Simulation summary

crystal, space group, system, method, remark, result
a-In-Ge-O (In:Ge = 5:1) containing an H_i defect, -, 155-atom model no. 6, HSE06, a learned potential made the glass; not checked against measurements; the RPA puts such levels lower in energy, "thermodynamic transition level (+1/-1) below EC (most favorable site per charge state, only hydride configurations at q = -1) -1.27 eV; depth of the thermodynamic transition level ε(+1/-1) below the CBM, using the most stable site for each charge -1.08 eV"
interstitial O in amorphous In-Ga-Zn oxide (In:Ga:Zn = 2:1:1), -, "at a site where it rests at charge 0 as a peroxide ion, with O bonded to Ga at 2.05 Å, In at 2.49 Å, In at 2.60 Å, and O bonded to In at 2.15 Å, In at 2.21 Å", HSE06, "a learned potential made the glass; not checked against measurements, and a related check on crystals missed; a single hole may be bound too weakly; one site in one model; includes a lasting rearrangement of the glass; a lower form of another sort isn't counted", E_CBM - E(1−/0) 0.01 eV; E(1−/0) - E_VBM 2.30 eV
B-diniobium pentoxide, "C2/c, #15", carbon in an interstitial position (C_i), HSE06, a lower state may be missing; the host's gap is unsure; this method missed its lab check, E_CBM - E(3+/4+) 0.70 eV; E_CBM - E(0/3+) 0.47 eV
O-site vacancy in 5:1 In:La amorphous oxide (cation atomic ratio), -, "site-averaged, N = 4, O-site neighbors: 4 In", HSE06, "a learned potential made the glass; not checked against measurements; the RPA puts such levels lower in energy; some of its traps are shallow in r2SCAN, and may ionise in a larger cell; at some sites another trap is over 1 eV lower", "E_CBM - E(0/2+) -0.32 eV; (+2/0) charge transition level below the conduction band minimum, after any downhill hop in each charge state -0.52 eV; ε(+2/0) below the CBM, with both charge states at the same site -0.01 eV"